cubic beryllium difluoride (Fm-3m) / DFT-PBE (remark: doubtful: it includes the strain energy of another functional's geometry) / energy difference ΔE with respect to the P3121 phase: 924.4 meV/atom